DFT results

DFT (r2SCAN) predicts that LaFe4B (space group No. 191) has a resistivity times mean free path along worst axis of 20.2 ×10⁻¹⁶ Ω m² and a spin polarisation of current of 50 %.